Relaxed structures from a DFT study of a regular Si-O bond near the interface of monoclinic HfO2(001) on amorphous SiO2

They can include metastable forms and reference structures, such as a clean host or a free molecule. Learned potentials proposed many of the starting structures, and made any amorphous part.

A reaction's end (H3Hf50NO178Si39), relaxed in r2SCAN:
271
Lattice="11.4649 0 0 0.1224 11.5557 0 0 0 26.6217" pbc="T T T"
O 10.496 1.832 0.103
O 0.535 4.08 0.055
O 2.889 8.643 0.089
O 7.942 8.838 0.106
O 3.456 11.319 0.093
O 1.181 6.732 0.2
O 6.156 4.162 0.3
O 2.783 2.297 0.515
O 9.649 5.3 0.526
O 0.597 9.311 0.514
O 7.461 0.249 0.618
Hf 5.685 11.404 0.688
O 5.464 7.012 0.757
Hf 3.554 6.781 0.952
Hf 10.001 9.02 0.974
Hf 0.784 2.234 1.226
Hf 7.764 4.495 1.239
Hf 9.128 0.79 1.404
Hf 4.734 3.194 1.391
Hf 0.143 5.586 1.585
Hf 2.416 10.098 1.555
Hf 6.83 7.992 1.678
O 1.201 0.316 1.778
O 8.316 2.691 1.804
O 3.616 4.899 1.75
O 5.857 9.729 1.885
O 10.641 7.357 1.997
O 5.482 1.448 2.362
O 10.14 10.694 2.397
O 0.925 3.775 2.546
O 7.756 6.17 2.457
O 3.3 8.356 2.569
O 10.824 1.751 2.745
O 8.623 8.675 2.717
O 6.304 4.025 2.822
O 1.686 6.278 2.825
O 3.866 10.972 2.781
O 3.561 2.861 3.243
O 10.341 5.122 3.232
O 8.152 0.567 3.282
O 1.26 9.741 3.278
O 5.904 7.59 3.5
Hf 0.227 0.009 3.662
Hf 7.152 2.301 3.689
Hf 2.634 4.626 3.704
Hf 9.508 6.979 3.709
Hf 4.848 9.357 3.754
Hf 3.983 1.057 4.037
Hf 1.786 7.938 4.138
Hf 8.68 10.31 4.097
Hf 10.877 3.36 4.159
Hf 6.33 5.694 4.172
O 1.949 0.793 4.416
O 6.664 10.05 4.446
O 8.868 3.046 4.501
O 4.333 5.405 4.474
O 11.24 7.568 4.563
O 5.876 1.325 5.035
O 10.563 10.56 5.05
O 1.331 3.642 5.103
O 8.234 5.94 5.106
O 3.662 8.257 5.165
O 11.165 1.48 5.349
O 6.61 3.788 5.389
O 2.08 6.088 5.43
O 8.964 8.405 5.364
O 4.383 10.733 5.353
O 3.611 2.034 5.93
O 1.376 8.983 5.93
O 8.292 11.316 5.919
O 10.517 4.389 5.96
O 5.969 6.593 6.054
Hf 1.606 1.743 6.303
Hf 8.497 4.056 6.343
Hf 10.863 8.631 6.347
Hf 6.29 10.985 6.292
Hf 3.944 6.363 6.389
Hf 9.915 0.425 6.718
Hf 5.326 2.766 6.731
Hf 0.798 5.056 6.795
Hf 7.714 7.368 6.774
Hf 3.118 9.659 6.756
O 8.987 2.247 7.137
O 4.351 4.531 7.132
O 6.724 9.147 7.081
O 2.157 11.455 7.064
O 11.339 6.861 7.228
O 6.212 1.058 7.661
O 1.669 3.348 7.716
O 8.595 5.667 7.745
O 10.891 10.285 7.658
O 4.019 7.96 7.778
O 4.788 10.532 7.941
O 0.107 1.284 7.972
O 7.038 3.631 7.989
O 9.37 8.207 8.021
O 2.457 5.923 8.082
O 8.816 0.091 8.508
O 2.03 9.311 8.53
O 4.327 2.473 8.602
O 11.172 4.709 8.618
O 6.709 7.079 8.654
Hf 7.903 1.883 8.916
Hf 5.691 8.839 8.932
Hf 1.126 11.136 8.917
Hf 3.364 4.246 9.029
Hf 10.26 6.52 9.052
Hf 4.692 0.603 9.303
Hf 9.406 9.856 9.345
Hf 0.163 2.887 9.372
Hf 7.149 5.236 9.388
Hf 2.514 7.559 9.477
O 2.706 0.3 9.71
O 7.411 9.563 9.716
O 5.138 5.027 9.767
O 9.622 2.426 9.877
O 0.546 7.106 9.926
O 11.279 10.152 10.225
O 6.584 0.877 10.272
O 2.011 3.216 10.301
O 9.022 5.363 10.359
O 4.467 7.809 10.405
O 5.148 10.273 10.53
O 0.492 1.031 10.601
O 7.31 3.315 10.568
O 2.892 5.642 10.737
O 9.707 7.948 10.705
O 4.314 1.535 11.128
O 2.105 8.852 11.116
O 8.992 10.999 11.115
O 11.206 3.842 11.244
O 6.829 6.215 11.373
Hf 9.183 3.627 11.589
Hf 4.873 6.047 11.599
Hf 7.081 10.482 11.586
Hf 2.353 1.313 11.653
Hf 0.107 8.312 11.69
Hf 6.056 2.209 11.826
Hf 10.637 0.033 11.85
Hf 3.848 9.494 11.907
Hf 1.476 4.6 12.004
O 4.876 3.879 12.148
Hf 8.471 7.085 12.343
O 7.627 8.815 12.371
O 3.014 11.152 12.39
O 1.385 6.901 12.564
O 11.005 9.885 12.734
O 9.587 1.697 12.808
O 2.643 3.112 12.829
O 7.199 0.625 12.885
O 3.903 7.67 12.994
O 7.496 3.06 13.135
O 9.246 4.978 13.079
O 5.509 10.256 13.132
O 0.708 0.729 13.195
O 10.464 7.09 13.156
Si 4.005 4.112 13.557
O 0.344 4.744 13.617
O 2.918 5.355 13.574
Si 2.584 6.953 13.615
O 4.823 1.21 13.707
Si 8.194 1.687 13.664
N 5.331 5.411 13.812
H 6.273 5.029 13.852
Si 10.508 5.596 13.926
H 4.352 1.838 14.304
O 8.099 6.99 14.346
O 1.574 9.834 14.307
Si 5.256 11.265 14.358
Si 0.885 11.339 14.496
H 5.266 6.087 14.567
O 4.047 3.239 14.928
O 2.197 7.43 15.106
O 10.85 11.122 15.131
O 4.048 10.662 15.229
O 8.181 1.596 15.289
O 10.353 5.432 15.537
O 8.883 9.254 15.524
O 6.38 11.524 15.482
Si 1.488 8.807 15.574
O 1.713 0.416 15.674
Si 8.233 7.758 15.735
O 11.392 8.656 15.916
Si 10.295 9.862 16.005
Si 6.918 1.207 16.275
Si 4.594 3.406 16.45
O 6.749 7.857 16.362
Si 2.949 10.99 16.355
O 5.959 2.522 16.484
O 4.711 4.997 16.721
O 2.277 9.562 16.782
O 9.072 7.043 16.965
Si 10.252 5.941 17.066
O 3.438 2.822 17.399
O 0.191 6.601 17.548
O 10.181 10.369 17.519
O 3.474 0.19 17.616
O 4.577 7.577 17.598
O 7.264 0.663 17.756
Si 6.068 8.237 17.76
Si 4.201 6.019 17.893
O 6.27 9.821 17.931
O 2.625 5.898 18.12
O 9.985 4.783 18.219
Si 3.063 1.579 18.354
O 1.488 1.548 18.678
Si 1.226 6.369 18.763
Si 7.021 10.984 18.772
O 6.663 7.579 19.128
Si 10.038 10.541 19.105
O 5.016 5.526 19.195
O 8.443 10.559 19.445
O 10.671 0.346 19.53
O 1.421 7.719 19.615
O 3.989 1.727 19.656
Si 10.702 4.4 19.659
O 0.638 5.211 19.722
Si 0.353 1.437 19.84
O 11.033 2.839 19.867
O 10.785 9.324 19.876
O 5.927 11.342 19.903
Si 6.147 6.333 20.017
O 7.395 5.378 20.323
O 1.818 10.158 20.447
Si 0.772 8.909 20.477
Si 4.813 0.789 20.683
O 9.808 4.816 20.946
O 1.151 1.029 21.215
O 5.441 6.769 21.419
O 5.848 1.712 21.494
O 3.655 0.034 21.564
Si 8.341 4.98 21.571
Si 2.176 11.268 21.593
O 5.225 4.171 21.992
O 0.589 8.472 22.033
O 7.761 3.571 22.184
Si 6.255 2.982 22.383
Si 5.029 5.683 22.55
O 8.302 6.182 22.683
O 1.701 10.621 23.023
O 3.541 5.82 23.098
Si 0.749 9.326 23.4
O 6.003 5.841 23.832
O 6.062 2.444 23.905
O 10.764 9.788 23.927
Si 7.4 6.603 23.985
O 7.122 8.167 24.248
O 10.143 0.685 24.321
O 11.24 2.976 24.417
O 1.714 4.668 24.365
O 8.279 10.413 24.494
O 3.53 1.427 24.591
Si 3.223 5.17 24.56
O 1.341 8.408 24.591
O 10.714 5.495 24.754
Si 9.812 10.752 24.792
Si 4.81 2.421 24.905
O 4.154 3.887 24.922
Si 0.334 4.351 25.067
Si 11.097 1.6 25.206
O 8.148 6.019 25.304
Si 7.275 9.413 25.294
O 1.13 1.057 25.671
O 3.459 6.22 25.707
O 5.942 10.197 25.715
Si 9.691 6.213 25.776
Si 2.762 1.088 25.983
O 10.144 7.724 25.998
Si 1.388 8.218 26.192
O 5.22 1.827 26.376
O 9.985 10.755 26.41

A reaction's end (H3Hf50NO178Si39), relaxed in HSE06:
271
Lattice="11.4649 0 0 0.1224 11.5557 0 0 0 26.6217" pbc="T T T"
O 10.502 1.833 0.106
O 0.534 4.084 0.053
O 2.883 8.649 0.089
O 7.946 8.842 0.107
O 3.458 11.327 0.095
O 1.188 6.739 0.213
O 6.156 4.155 0.312
O 2.784 2.301 0.516
O 9.643 5.297 0.532
O 0.594 9.31 0.511
O 7.461 0.264 0.62
Hf 5.694 11.41 0.676
O 5.462 7.023 0.755
Hf 3.553 6.788 0.943
Hf 10.004 9.02 0.972
Hf 0.787 2.237 1.222
Hf 7.758 4.494 1.248
Hf 9.127 0.796 1.407
Hf 4.727 3.198 1.394
Hf 0.134 5.591 1.585
Hf 2.409 10.103 1.552
Hf 6.826 7.999 1.676
O 1.198 0.32 1.78
O 8.314 2.692 1.815
O 3.618 4.911 1.76
O 5.856 9.738 1.887
O 10.634 7.358 2.006
O 5.473 1.455 2.366
O 10.13 10.697 2.398
O 0.912 3.781 2.543
O 7.747 6.173 2.463
O 3.287 8.361 2.566
O 10.825 1.751 2.739
O 8.621 8.674 2.719
O 6.307 4.026 2.828
O 1.675 6.274 2.828
O 3.857 10.967 2.786
O 3.547 2.86 3.229
O 10.331 5.122 3.231
O 8.148 0.565 3.284
O 1.251 9.743 3.27
O 5.891 7.587 3.49
Hf 0.219 0.006 3.653
Hf 7.149 2.297 3.688
Hf 2.624 4.625 3.696
Hf 9.498 6.974 3.708
Hf 4.839 9.355 3.745
Hf 3.974 1.059 4.03
Hf 1.772 7.937 4.13
Hf 8.67 10.307 4.098
Hf 10.862 3.359 4.157
Hf 6.319 5.696 4.175
O 1.94 0.796 4.411
O 8.859 3.045 4.509
O 4.325 5.396 4.481
O 6.658 10.038 4.457
O 11.23 7.566 4.567
O 5.866 1.324 5.036
O 10.548 10.561 5.046
O 1.31 3.645 5.102
O 8.22 5.939 5.116
O 3.647 8.258 5.158
O 11.158 1.474 5.337
O 4.383 10.728 5.347
O 6.609 3.786 5.387
O 2.072 6.083 5.416
O 8.958 8.392 5.37
O 3.6 2.053 5.902
O 1.367 8.978 5.919
O 8.285 11.305 5.924
O 10.502 4.389 5.958
O 5.961 6.599 6.049
Hf 1.599 1.746 6.283
Hf 8.486 4.064 6.345
Hf 10.857 8.628 6.339
Hf 6.286 10.969 6.292
Hf 3.934 6.364 6.375
Hf 9.908 0.427 6.711
Hf 5.322 2.759 6.717
Hf 3.111 9.662 6.743
Hf 0.777 5.072 6.788
Hf 7.705 7.356 6.788
O 2.14 11.452 7.04
O 8.975 2.244 7.133
O 4.371 4.54 7.143
O 6.717 9.129 7.098
O 11.319 6.863 7.234
O 10.883 10.285 7.644
O 6.212 1.057 7.658
O 1.655 3.361 7.714
O 8.575 5.663 7.767
O 4.005 7.965 7.766
O 0.109 1.296 7.949
O 4.79 10.527 7.928
O 7.026 3.631 7.994
O 2.454 5.922 8.04
O 9.359 8.2 8.027
O 8.833 0.09 8.518
O 4.283 2.438 8.537
O 2.015 9.308 8.507
O 11.16 4.714 8.619
O 6.671 7.042 8.679
Hf 7.916 1.878 8.9
Hf 5.673 8.813 8.935
Hf 1.094 11.12 8.873
Hf 3.326 4.212 8.973
Hf 10.235 6.519 9.063
Hf 4.707 0.603 9.283
Hf 0.163 2.9 9.374
Hf 7.102 5.213 9.433
Hf 9.386 9.837 9.355
Hf 2.496 7.56 9.451
O 2.711 0.266 9.664
O 7.397 9.55 9.717
O 9.641 2.446 9.871
O 5.098 4.896 9.864
O 0.532 7.11 9.919
O 11.265 10.14 10.203
O 6.591 0.85 10.253
O 2.022 3.188 10.308
O 8.965 5.383 10.389
O 4.431 7.741 10.39
O 0.47 0.999 10.549
O 7.34 3.298 10.532
O 5.141 10.233 10.505
O 2.836 5.604 10.636
O 9.697 7.926 10.72
O 4.323 1.629 11.067
O 2.119 8.836 11.106
O 8.979 10.959 11.135
O 11.254 3.878 11.256
Hf 2.327 1.212 11.525
O 6.717 6.122 11.517
Hf 9.218 3.637 11.584
Hf 4.713 5.926 11.627
Hf 7.068 10.469 11.59
Hf 0.121 8.26 11.702
Hf 6.134 2.206 11.794
Hf 10.762 11.541 11.833
Hf 3.862 9.465 11.896
Hf 1.553 4.6 12.032
O 3.032 11.14 12.339
Hf 8.411 7.045 12.382
O 7.518 8.767 12.359
O 5.012 3.856 12.498
O 1.463 6.869 12.566
O 11.027 9.846 12.71
O 9.644 1.653 12.804
O 2.539 2.894 12.847
O 7.209 0.68 12.876
O 7.622 3.076 13.042
O 4.005 7.704 12.996
O 9.342 4.966 13.073
O 5.469 10.511 13.069
O 0.71 0.649 13.152
O 10.488 7.088 13.156
O 3.283 5.386 13.27
Si 3.996 3.103 13.544
O 4.775 1.594 13.601
Si 8.253 1.708 13.645
Si 2.715 6.878 13.586
O 0.457 4.788 13.659
Si 10.573 5.609 13.929
Si 5.046 0.046 14.226
O 1.615 9.8 14.263
O 8.092 6.962 14.363
Si 0.849 11.264 14.456
O 3.883 3.505 15.059
O 2.299 7.388 15.064
O 3.953 11.009 15.068
O 10.813 11.028 15.065
O 8.204 1.686 15.271
O 6.151 0.247 15.373
H 0.448 3.422 15.497
O 10.358 5.437 15.519
Si 1.619 8.782 15.539
O 8.971 9.141 15.561
O 1.555 0.373 15.707
Si 8.251 7.685 15.778
O 11.539 8.651 15.963
Si 10.367 9.785 16.018
Si 6.892 1.381 16.233
H 10.585 2.793 16.18
Si 2.938 11.089 16.302
O 5.997 2.73 16.429
N 0.089 3.026 16.357
O 6.788 7.861 16.42
H 0.571 2.152 16.504
Si 4.6 3.568 16.491
O 2.475 9.57 16.678
O 4.773 5.141 16.781
O 9.066 6.94 16.991
Si 10.266 5.858 17.08
O 3.531 2.938 17.512
O 0.195 6.538 17.54
O 10.26 10.344 17.512
O 3.453 0.297 17.558
O 7.204 0.77 17.694
O 4.598 7.691 17.664
Si 6.103 8.306 17.794
Si 4.223 6.134 17.941
O 6.321 9.894 17.885
O 2.65 5.983 18.156
O 9.957 4.764 18.273
Si 3.105 1.657 18.378
O 1.539 1.622 18.719
Si 7.04 11.076 18.719
Si 1.216 6.362 18.769
Si 10.075 10.591 19.082
O 6.68 7.685 19.189
O 5.019 5.64 19.255
O 8.477 10.687 19.369
O 10.737 0.383 19.471
O 1.337 7.728 19.608
O 4.016 1.72 19.69
Si 10.715 4.392 19.686
O 0.652 5.201 19.734
Si 0.398 1.465 19.86
O 10.758 9.388 19.926
O 5.971 11.379 19.887
O 11.054 2.844 19.956
Si 6.172 6.423 20.059
O 7.411 5.448 20.34
Si 0.74 8.918 20.491
O 1.825 10.132 20.457
Si 4.839 0.779 20.699
O 9.819 4.829 20.968
O 1.183 1.004 21.224
O 5.849 1.708 21.534
O 5.478 6.818 21.479
Si 8.35 5.001 21.574
Si 2.202 11.24 21.592
O 3.807 11.549 21.557
O 5.237 4.192 21.992
O 0.568 8.474 22.045
O 7.759 3.587 22.167
Si 6.258 2.999 22.386
Si 5.044 5.698 22.563
O 8.31 6.182 22.708
O 1.727 10.601 23.025
O 3.55 5.824 23.1
Si 0.757 9.325 23.404
O 6.064 2.478 23.916
O 6.006 5.838 23.854
O 10.785 9.806 23.944
Si 7.4 6.604 23.996
O 10.145 0.693 24.332
O 7.124 8.167 24.255
O 11.247 2.978 24.419
O 1.708 4.685 24.361
O 8.291 10.407 24.491
O 3.534 1.432 24.593
Si 3.219 5.176 24.555
O 1.339 8.402 24.595
O 10.707 5.49 24.763
Si 9.818 10.759 24.796
Si 4.808 2.434 24.906
O 4.136 3.889 24.932
Si 0.335 4.354 25.066
Si 11.102 1.607 25.209
O 8.145 6.027 25.319
Si 7.284 9.414 25.292
O 1.137 1.074 25.681
O 3.452 6.221 25.705
O 5.956 10.201 25.713
Si 9.687 6.208 25.782
Si 2.771 1.097 25.985
O 10.148 7.713 26.014
Si 1.386 8.217 26.193
O 5.209 1.832 26.376
O 9.98 10.758 26.414

A reaction's end (H3Hf50NO178Si39), relaxed in HSE06:
271
Lattice="11.4649 0 0 0.1224 11.5557 0 0 0 26.6217" pbc="T T T"
O 10.503 1.828 0.108
O 0.521 4.088 0.061
O 2.879 8.658 0.088
O 7.938 8.836 0.094
O 3.462 11.335 0.103
O 1.193 6.741 0.215
O 6.16 4.166 0.317
O 2.784 2.311 0.522
O 9.62 5.309 0.508
O 0.59 9.312 0.519
O 7.464 0.262 0.62
Hf 5.696 11.413 0.677
O 5.456 7.029 0.759
Hf 3.548 6.794 0.936
Hf 9.996 9.024 0.971
Hf 0.786 2.241 1.23
Hf 7.76 4.499 1.258
Hf 9.125 0.803 1.415
Hf 4.731 3.208 1.406
Hf 0.126 5.598 1.588
Hf 2.408 10.108 1.561
Hf 6.82 8.008 1.678
O 1.199 0.326 1.786
O 8.313 2.697 1.82
O 3.609 4.917 1.754
O 5.846 9.745 1.885
O 10.626 7.363 2.002
O 5.471 1.459 2.374
O 10.128 10.704 2.398
O 0.908 3.788 2.547
O 7.74 6.183 2.462
O 3.283 8.364 2.568
O 10.824 1.757 2.744
O 8.615 8.684 2.715
O 6.303 4.03 2.832
O 1.662 6.283 2.832
O 3.85 10.972 2.8
O 3.55 2.873 3.241
O 10.318 5.127 3.22
O 8.147 0.575 3.286
O 1.247 9.751 3.277
O 5.898 7.605 3.497
Hf 0.214 0.014 3.663
Hf 7.146 2.304 3.696
Hf 2.622 4.639 3.7
Hf 9.495 6.986 3.711
Hf 4.838 9.366 3.757
Hf 3.968 1.067 4.041
Hf 1.769 7.947 4.139
Hf 8.663 10.317 4.106
Hf 10.862 3.369 4.16
Hf 6.317 5.707 4.177
O 1.934 0.805 4.418
O 8.858 3.05 4.513
O 4.32 5.428 4.465
O 6.65 10.067 4.455
O 11.225 7.578 4.574
O 5.862 1.339 5.047
O 1.312 3.657 5.102
O 8.217 5.959 5.109
O 10.544 10.577 5.055
O 3.642 8.274 5.162
O 11.154 1.492 5.348
O 6.606 3.798 5.387
O 2.071 6.1 5.418
O 8.956 8.418 5.365
O 4.377 10.74 5.364
O 3.598 2.041 5.918
O 10.502 4.415 5.943
O 1.367 8.996 5.931
O 8.276 11.329 5.923
O 5.957 6.602 6.054
Hf 1.596 1.754 6.293
Hf 8.486 4.068 6.345
Hf 10.854 8.652 6.348
Hf 6.277 11.001 6.305
Hf 3.932 6.382 6.377
Hf 9.889 0.453 6.728
Hf 5.317 2.773 6.725
Hf 0.778 5.081 6.785
Hf 7.696 7.39 6.781
Hf 3.109 9.679 6.761
O 4.318 4.529 7.094
O 6.699 9.162 7.078
O 2.136 11.466 7.065
O 8.971 2.267 7.155
O 11.342 6.888 7.246
O 6.201 1.073 7.685
O 1.648 3.367 7.709
O 8.577 5.685 7.746
O 10.871 10.307 7.662
O 4.002 7.984 7.764
O 0.096 1.301 7.964
O 7.023 3.644 7.984
O 9.365 8.218 8.023
O 4.777 10.564 7.963
O 2.451 5.939 8.057
O 8.807 0.117 8.52
O 2.014 9.326 8.541
O 4.297 2.474 8.567
O 11.145 4.715 8.584
O 6.704 7.112 8.653
Hf 7.861 1.895 8.941
Hf 5.68 8.867 8.942
Hf 1.105 11.147 8.905
Hf 3.334 4.237 8.969
Hf 10.254 6.532 9.057
Hf 4.69 0.639 9.35
Hf 0.122 2.9 9.355
Hf 7.146 5.259 9.377
Hf 9.393 9.87 9.352
Hf 2.513 7.576 9.463
O 2.688 0.321 9.707
O 5.114 5.046 9.686
O 7.395 9.617 9.701
O 9.597 2.446 9.885
O 0.556 7.044 9.975
O 11.284 10.151 10.223
O 6.53 0.954 10.333
O 1.974 3.246 10.3
O 8.998 5.398 10.356
O 4.425 7.855 10.373
O 0.46 1.038 10.592
O 7.293 3.379 10.559
O 5.139 10.289 10.56
O 2.887 5.628 10.684
O 9.728 7.956 10.704
O 4.234 1.711 11.122
O 8.996 11 11.108
O 11.166 3.934 11.174
O 2.119 8.798 11.159
O 6.797 6.247 11.379
Hf 4.837 5.913 11.54
Hf 2.314 1.244 11.62
Hf 9.134 3.629 11.58
Hf 7.071 10.539 11.595
Hf 0.14 8.273 11.717
Hf 5.942 2.429 11.921
Hf 1.42 4.656 11.861
Hf 3.893 9.406 11.931
Hf 10.761 11.548 11.855
O 5.053 4.13 12.294
Hf 8.443 7.107 12.319
O 7.598 8.831 12.333
O 3.053 11.104 12.31
O 1.46 6.819 12.608
O 11.025 9.846 12.736
O 9.636 1.659 12.807
O 2.228 3.017 12.926
O 7.24 0.555 12.962
O 3.982 7.435 12.986
O 7.588 3.019 13.091
O 9.249 4.993 13.055
O 10.493 7.085 13.141
O 5.494 10.274 13.149
O 0.735 0.658 13.181
O 0.342 4.742 13.553
O 4.916 1.323 13.658
Si 8.237 1.639 13.651
Si 2.646 6.806 13.691
O 2.93 5.212 13.836
Si 10.503 5.6 13.891
H 4.446 1.991 14.233
O 8.141 7.003 14.329
O 1.624 9.835 14.312
Si 5.301 11.364 14.316
Si 2.462 3.722 14.401
Si 0.893 11.309 14.501
O 3.86 3.101 15.011
O 2.279 7.449 15.121
O 10.861 11.09 15.122
O 4.041 10.859 15.172
O 8.218 1.619 15.288
O 6.268 0.015 15.481
O 10.405 5.381 15.509
H 0.426 3.844 15.561
Si 1.581 8.824 15.587
O 8.963 9.205 15.556
O 1.665 0.421 15.706
N 1.391 3.593 15.666
Si 8.273 7.73 15.734
O 11.496 8.674 15.973
Si 10.357 9.838 16.031
Si 6.939 1.254 16.255
Si 2.977 11.062 16.346
O 5.98 2.581 16.388
H 1.568 2.955 16.42
Si 4.593 3.415 16.44
O 6.809 7.874 16.375
O 4.662 5.023 16.596
O 2.4 9.593 16.761
O 9.098 6.966 16.942
Si 10.287 5.887 17.048
O 0.216 6.555 17.529
O 10.235 10.373 17.531
O 3.492 0.25 17.618
O 3.581 2.88 17.57
O 4.62 7.592 17.568
O 7.232 0.72 17.754
Si 4.23 6.032 17.813
Si 6.106 8.25 17.758
O 6.315 9.833 17.939
O 2.666 5.941 18.129
O 10.04 4.719 18.193
Si 3.134 1.602 18.435
O 1.545 1.621 18.7
Si 1.248 6.361 18.752
Si 7.046 11.017 18.764
O 5.092 5.485 19.064
O 6.679 7.58 19.128
Si 10.079 10.572 19.109
O 8.484 10.63 19.424
O 10.742 0.364 19.513
O 1.386 7.715 19.605
Si 10.735 4.385 19.658
O 0.667 5.198 19.71
O 4.007 1.676 19.765
Si 0.415 1.447 19.861
O 11.078 2.836 19.921
O 10.795 9.358 19.909
O 5.97 11.329 19.924
Si 6.153 6.302 19.959
O 7.396 5.355 20.299
Si 0.775 8.902 20.49
O 1.851 10.124 20.466
Si 4.861 0.733 20.754
O 9.813 4.82 20.914
O 1.223 1.001 21.215
O 5.386 6.707 21.335
Si 8.348 4.981 21.546
O 5.892 1.658 21.566
Si 2.219 11.226 21.611
O 3.828 11.51 21.616
O 5.235 4.13 21.989
O 0.588 8.459 22.041
O 7.776 3.578 22.182
Si 6.282 2.967 22.405
Si 5.022 5.653 22.507
O 8.307 6.202 22.632
O 1.711 10.597 23.033
O 3.542 5.786 23.078
Si 0.746 9.315 23.405
O 6.01 5.871 23.765
O 6.087 2.468 23.939
Si 7.408 6.626 23.934
O 10.766 9.794 23.92
O 7.128 8.184 24.221
O 10.161 0.687 24.326
O 11.241 2.98 24.425
O 1.721 4.662 24.378
O 8.286 10.419 24.486
O 3.544 1.443 24.603
Si 3.229 5.173 24.554
O 1.327 8.402 24.601
O 10.725 5.501 24.755
Si 9.818 10.756 24.789
Si 4.821 2.439 24.921
O 4.166 3.901 24.932
Si 0.337 4.354 25.072
Si 11.106 1.605 25.213
O 8.159 6.036 25.243
Si 7.28 9.418 25.281
O 1.143 1.079 25.681
O 3.46 6.236 25.687
O 5.953 10.206 25.707
Si 9.684 6.217 25.758
Si 2.776 1.106 25.994
O 10.147 7.719 26.006
Si 1.381 8.223 26.2
O 5.214 1.84 26.391
O 9.983 10.751 26.404
